[SbF₅(OH)]- (solvent: water), octahedral, singlet by ωB97M-V/SMD//B3LYP-D4 with 12 explicit outer waters -> total intrinsic atomic orbital charge on the outer waters -0.05 e
[VOCl₂(OH)(H₂O)]- (solvent: water), trigonal bipyramidal, doublet by ωB97M-V/SMD//B3LYP-D4 with 12 explicit outer waters -> total intrinsic atomic orbital charge on the outer waters -0.08 e
[YF₄(H₂O)₃]- (solvent: water), capped trigonal prismatic, singlet by ωB97M-V/SMD//B3LYP-D4 with 12 explicit outer waters -> total intrinsic atomic orbital charge on the outer waters -0.24 e
aqueous [Sn(NH3)4]²⁺, seesaw, singlet by ωB97M-V/SMD//B3LYP-D4 with 12 explicit outer waters -> total intrinsic atomic orbital charge on the outer waters 0.21 e
aqueous [AlF3(OH)(H2O)]⁻, trigonal bipyramidal, singlet by ωB97M-V/SMD//B3LYP-D4 with 12 explicit outer waters -> total intrinsic atomic orbital charge on the outer waters -0.20 e
[Hf(H₃SiO₄)(OH)(H₂O)₅]²⁺ dissolved in water, pentagonal bipyramidal, singlet, ligand bound by 1 O, protonated at O ×3; ligand, in any protonation state: silicate by ωB97M-V/SMD//B3LYP-D4 with 12 explicit outer waters -> total intrinsic atomic orbital charge on the outer waters 0.77 e
[AlF₃(H₂O)₃] (solvent: water), octahedral, singlet by ωB97M-V/SMD//B3LYP-D4 with 12 explicit outer waters -> total intrinsic atomic orbital charge on the outer waters 0.23 e
aqueous [WO₂(C₂H₃O₂)(OH)₃]²⁻ ion, octahedral, singlet, ligand bound by 1 carboxyl O; ligand, in any protonation state: acetate by ωB97M-V/SMD//B3LYP-D4 with 12 explicit outer waters -> total intrinsic atomic orbital charge on the outer waters -0.58 e
aqueous [Cu(H3SiO4)(OH)(H2O)3], square pyramidal, doublet, ligand bound by 1 O, protonated at O ×3; ligand, in any protonation state: silicate by ωB97M-V/SMD//B3LYP-D4 with 12 explicit outer waters -> total intrinsic atomic orbital charge on the outer waters 0.07 e
aqueous-phase [Ba(OH)(H₂O)₆]+, capped octahedral, singlet by ωB97M-V/SMD//B3LYP-D4 with 12 explicit outer waters -> total intrinsic atomic orbital charge on the outer waters 0.16 e
HBr molecule in water, singlet by ωB97M-V/SMD//B3LYP-D4 with 12 explicit outer waters (remark: a species often fell apart among outer waters) -> total intrinsic atomic orbital charge on the outer waters 0.00 e
[Ru(NH₃)(H₂O)₅]²⁺ dissolved in water, octahedral, singlet by ωB97M-V/SMD//B3LYP-D4 with 12 explicit outer waters -> total intrinsic atomic orbital charge on the outer waters 0.51 e
[TiO(H₂PO₄)₂(H₂O)₃] (solvent: water), octahedral, singlet, ligand bound by 2 phosphoryl O, protonated at phosphoryl O ×4; ligand, in any protonation state: phosphate by ωB97M-V/SMD//B3LYP-D4 with 12 explicit outer waters -> total intrinsic atomic orbital charge on the outer waters 0.38 e
aqueous [Ba(C5H7O2)(H2O)6]⁺, dodecahedral, singlet, ligand bound by 2 carbonyl O; ligand, in any protonation state: acetylacetonate by ωB97M-V/SMD//B3LYP-D4 with 12 explicit outer waters -> total intrinsic atomic orbital charge on the outer waters 0.14 e
aqueous [SnCl(H2O)3]⁺, seesaw, singlet by ωB97M-V/SMD//B3LYP-D4 with 12 explicit outer waters -> total intrinsic atomic orbital charge on the outer waters 0.38 e
[Ag(CN)₂]- (solvent: water), linear, singlet, ligand bound by 2 C; ligand, in any protonation state: cyanide by ωB97M-V/SMD//B3LYP-D4 with 12 explicit outer waters -> total intrinsic atomic orbital charge on the outer waters -0.19 e